Task: estimate the WC result for a (110)-oriented surface of Sc4TiSb5 in I4/mmm (11.5 Å film).
Answer: work function Φ 4.05 eV

Q: What does HSE give for a (11-20)-oriented surface of CaCoNi2Ga4 in R-3m (4.0 Å film)?
A: The work function Φ is 4.08 eV.

Task: estimate the HSE result for a (11-20)-oriented surface of ZrCuAl in P-6m2 (6.3 Å film).
Answer: work function Φ 4.15 eV

Q: What does LDA give for a (001) film of Fe4Al3 (about 10 Å thick ({100} on the underlying cubic axes), with Si for the outermost Al)?
A: The work function Φ is 4.61 eV.

Q: What does HSE give for the (110) surface of PtAg3Zn4 in P4/mmm (4.1 Å film) (remark: doubtful)?
A: The work function Φ is 4.35 eV.

Q: What does GGA-PBEsol give for a (010)-oriented surface of Pd6AuSb2 in C2/m (6.2 Å film)?
A: The work function Φ is 4.90 eV.

Task: estimate the GGA-PBEsol result for a (10-11)-oriented surface of HfCo6Si6 in P6/mmm (7.3 Å film).
Answer: work function Φ 5.06 eV

Task: estimate the GGA-PBEsol result for Cl substituting for S in a sheet of YSI (1 in 12) (remark: doubtful).
Answer: work function Φ 4.00 eV

Task: estimate the r2SCAN+rVV10 result for a (010)-oriented surface of MgPd3P in P2_1/m (7.8 Å film).
Answer: work function Φ 4.59 eV

Q: What does r²SCAN give for a film, in (101) orientation, of LaPdBi2 (about 8 Å thick (on the ordered crystal's own axes), with As for the outermost Bi)?
A: The work function Φ is 4.08 eV.

Q: What does r2SCAN+SOC give for Nb substituting for Ta (site 4 of 4) in a sheet of Ta4WSe10 (1 in 8)?
A: The work function Φ is 5.45 eV.

Task: estimate the HSE result for a (110)-oriented surface of MnRuNiGa in F-43m (8.3 Å film).
Answer: work function Φ 4.28 eV

Task: estimate the LDA result for a Ta dopant on a Te site in a sheet of TeSe2 (1 in 16) (remark: doubtful).
Answer: work function Φ 5.05 eV

Task: estimate the r²SCAN result for a (100)-oriented surface of LaPt3Sb in I4mm (8.3 Å film).
Answer: work function Φ 3.90 eV

Q: What does mBEEF give for a (10-10)-oriented surface of Ca2Mg3Ir in P6_3/mmc (15.3 Å film)?
A: The work function Φ is 3.04 eV.

Q: What does GGA-PBEsol give for a (010)-oriented surface of CaGa4 in C2/m (9.1 Å film)?
A: The work function Φ is 4.09 eV.

Q: What does mTASK give for a (100)-oriented surface of YPt2Cu2 in I4/mmm (3.7 Å film)?
A: The work function Φ is 3.44 eV.

Task: estimate the HSE result for a film, in (10-11) orientation, of ZrB2 (about 13 Å thick).
Answer: work function Φ 4.14 eV

Task: estimate the LDA result for a (101)-oriented surface of La2Sb in P4/nmm (12.3 Å film).
Answer: work function Φ 2.71 eV

Task: estimate the HSE result for a (11-20)-oriented surface of Ru2BiO6 in P-31m (10.4 Å film).
Answer: work function Φ 5.54 eV

Task: estimate the LDA result for a (001)-oriented surface of ZrPdIn2 in Cmcm (10.4 Å film).
Answer: work function Φ 4.16 eV

Task: estimate the r²SCAN result for a (010)-oriented surface of CaPtAl in Pbcm (15.1 Å film).
Answer: work function Φ 3.30 eV

Q: What does HISS give for a (101)-oriented surface of TiNb4Mo5 in P4/mmm (12.5 Å film)?
A: The work function Φ is 3.67 eV.

Q: What does r2SCAN+SOC give for the (110) surface of Y4ScAu5 in P4/mmm (9.9 Å film)?
A: The work function Φ is 3.42 eV.